First-principles data

Crystal, Symmetry, Case, Theory, Remark, Enthalpy relative to the bcc phase [meV per atom]
cubic Mn, "Fm-3m, no. 225", at 6 GPa, DFT (PBEsol), doubtful, -84.88